| crystal | method | density of states within about 0.2 eV of the Fermi energy [states/eV per atom] | mean Fermi speed [10⁵ m/s] |
|---|---|---|---|
| B1 hafnium mononitride | LDA | 0.292 | 11.30 |